DFT results

- wurtzite aluminium nitride, Li–vacancy defect pair (Li_Al–V_N), charge -2, spin 1/2, about Cs symmetry, nucleus: Al with 3 N at 1.90 to 1.92 Å, with the most spin: HSE ²⁷Al C_Q -1.45 MHz, asymmetry parameter of the electric-field-gradient (EFG) tensor 0.59, net spin within the atom's Voronoi cell 0.262 electrons, spin-up minus spin-down s occupation in the atom's PAW sphere 0.050 electrons, spin-up minus spin-down p occupation in the atom's PAW sphere 0.063 electrons, d-orbital spin population in the atom's PAW sphere 0.002 electrons
- theta-aluminum(III) oxide, Hf–Mg defect pair (Hf_Al–Mg_Al), charge +1, spin 1/2, on the Al site with 6 O at a mean 1.93 Å and the Al site with 6 O at a mean 1.93 Å, about C1 symmetry, nucleus: Al with 4 O at 1.73 to 1.83 Å, 1.83 Å from the atom with the most spin: DD-PBE0 on HSE06 geometries (remark: HSE06, which gave the structure, may spread the hole too far) ²⁷Al C_Q 10.6 MHz, net spin within the atom's Voronoi cell -0.003 electrons